First-principles data

When Co2Si2W (#139) is calculated with PBEsol+SOC, the density of states within about 0.2 eV of the Fermi level is 0.760 states/eV per atom.
We ran DFT-r2SCAN on Cu3Pt (#25) ([010] axis strained uniaxially by -3%) and found that its density of states within about 0.2 eV of the Fermi level is 0.294 states/eV per atom, its mean Fermi velocity is 6.718 10⁵ m/s, its energy relative to the unstrained cell is 8.459 meV/atom and its uniaxial stress, positive in tension is -6.653 GPa.